Simulation summary

Compound, System, Method, Remark, Result
SiO2 on the polar faces of 4H-SiC (model 3), C atom (bonded to 1 F at 1.43 Å and 3 Si at 1.88 to 1.90 Å; bonded to the added F; 0.8 Å into the 4H-SiC from the interface at the C face (000-1) of 4H-SiC) at a C dangling bond (backed by three Si) with added F (charge -2; 0.1 Å into the 4H-SiC from the interface at the C face (000-1) of 4H-SiC) in a stack, HSE06 ΔSCF, atoms' shifts narrowly missed their lab check; one small model of the interface, core-level C 1s binding-energy shift (relative to the same atom without the defect) 0.71 eV
baddeleyite (ZrO2), "Zr(i), charge -1, spin 1/2, about C1 symmetry, nucleus: Zr with 7 O at 2.10 to 2.36 Å and 1 Zr at 2.63 Å, 5.11 Å from the atom with the most spin", PBEsol on HSE06 geometries, not checked against measurements, quadrupole coupling eQVzz/h of ⁹¹Zr 40.2 MHz
Mo_3/AlN(10-10) (clean surface), "lowest form found, unreacted with the surface", rev-vdW-DF2, the same calculation in r2SCAN+rVV10 missed its lab check, binding energy per atom against isolated adatoms (positive if bound) 1.66 eV; energy to detach one atom as an isolated adatom 2.12 eV; energy per atom relative to the bulk metal 2.34 eV; binding energy per atom against free atoms (positive if bound) 4.42 eV
restructured bare (0001)-oriented beta-Si3N4 surface after exchanging 1.3 × 10¹⁴ N atoms/cm² for 3 Cl apiece, "reaction N(surface) + 3 HCl(g) → 3 Cl(surface) + NH3(g), 1.50 nm² cell", rev-vdW-DF2//r2SCAN+rVV10, "not checked against measurements; a rebuilt layer, which a real surface needn't reach; its edge-sharing tetrahedra may be unusually reactive", mean reaction energy (from zero up to this coverage) -6.76 eV; mean reaction energy (from 0.7 per nm² up to this coverage) -7.61 eV
amorphous In-Ga oxide (In:Ga = 1:1), "In atom (bonded to 5 O; 3.76 Å from the defect) at an O vacancy (charge 0; the missing O was bonded to 1 In and 2 Ga; nearest metals Ga at 1.4 Å, Ga at 1.6 Å, In at 2.6 Å, In at 3.8 Å and In at 3.9 Å)", LAK on r2SCAN geometries, "such values missed their lab check, which had only other elements; a learned potential made the glass; the sign means little, as η is near 1", quadrupole coupling C_Q of ¹¹⁵In 166 MHz
reaction Rh(cod)(Cp)* → Rh(cyclo[CCHCHCHCH])(cod)* + H* on Rh(111) precovered with 1.3 (Cp) per nm², "1.57 nm² cell, cod: 1,5-cyclooctadiene", harmonic transition-state theory on rev-vdW-DF2, "this method missed its lab check on clean surfaces' barriers; may be too fast, as any rise to the separated fragments isn't counted", log10 of the forward rate constant in s⁻¹ (200 °C) 11.1; log10 of the forward rate constant in s⁻¹ (300 °C) 11.4; log10 of the forward rate constant in s⁻¹ (400 °C) 11.6
BO* dissociation to B* and O* on the Al/Sc-terminated Al3Sc(111) surface, -, harmonic transition-state theory on RPBE//rev-vdW-DF2, the saddle has no imaginary mode on a rigid slab; the surface itself rearranges, log10 of the forward rate constant in s⁻¹ (200 °C) 4.6; log10 of the forward rate constant in s⁻¹ (300 °C) 6.0; log10 of the forward rate constant in s⁻¹ (400 °C) 7.0
solid Rh(cod)(C5H5), "molecular crystal, space group P21/c, 4 formula units per primitive cell, hypothetical packing copied from the Co analogue", PBE0-D4//rev-vdW-DF2, the same calculation in rev-vdW-DF2 missed its lab check on differences between like compounds, static sublimation energy (no vibrations) 94.5 kJ/mol; sublimation enthalpy at 298 K 89.0 kJ/mol; D4 dispersion part of the static sublimation energy 103.5 kJ/mol
the gas-phase reaction AlCl3(OH2) → AlCl3 + H2O, -, ωB97M-V//PBE0-D3(BJ), this method missed its lab check, bond dissociation enthalpy at 298 K 110.9 kJ/mol; Gibbs energy of reaction at 298 K and 1 bar 73 kJ/mol; Gibbs energy of reaction at 500 K and 1 bar 47 kJ/mol; Gibbs energy of reaction at 700 K and 1 bar 22 kJ/mol
"P-substituted TaSi2(10-12) (Si-terminated, one Si → P, site depth 4.2 Å)", -, RPBE on rescaled rev-vdW-DF2 geometries, the same calculation in rev-vdW-DF2 missed its lab check on pure metals, "substitution energy (P taken from gaseous PH3 minus 3/2 H2, Si returned to solid Si) 0.11 eV"
β-ZrI2, -, rev-vdW-DF2, -, energy of a P21/m structure above this one 0.000 eV/atom
unpassivated Al(111) surface, "reaction Mo(CO)6 → Mo(CO)5* + CO* (dissociative adsorption), 1.10 nm² cell", r2SCAN+rVV10, -, zero-point correction to the activation barrier (from the adsorbed state) -0.04 eV; zero-point correction to the transition-state energy (relative to the separated reactants) -0.04 eV; zero-point correction to the adsorption energy before reaction 0.01 eV; zero-point correction to the reaction energy (from the separated reactants to the product) -0.03 eV